Calculated properties

crystal	space group	case	functional	remark	surface energy [J m-2]
tetragonal CrNbO4(110) surface	I4_1md, #109	film 7.0 angstroms in thickness	DFT (PBE)	-	0.93
zinc-blende GaBi	F-43m	(110) surface, 9.0 Å film	DFT (PBEsol)	-	0.41
tetragonal Ru2TaV(110) surface	P4/mmm, #123	film 8.3 angstroms in thickness	DFT (PBEsol)	-	2.94
LiTaO3	Cmcm	(010) surface, 7.5 Å film	PW91	doubtful: it includes the strain energy of another functional's geometry	3.03
tetragonal ordered Hf0.5Ti0.5O2(100) surface	P-42_1m, #113	film 4.8 angstroms in thickness	PET-OMat-S (machine-learned potential)	-	0.82
orthorhombic CN4Ti4V(001) surface	Immm, #71	film 22.3 angstroms in thickness	DFT (r2SCAN)	doubtful: it includes the strain energy of another functional's geometry	3.02
rhombohedral ordered Al0.5Ga0.5N(10-10) surface	R-3m, #166	film 4.3 angstroms in thickness	DFT (PBE)	-	2.46
B2 AlNi(110) surface	Pm-3m, #221	film 6.1 angstroms in thickness	DFT (PBE)	-	1.73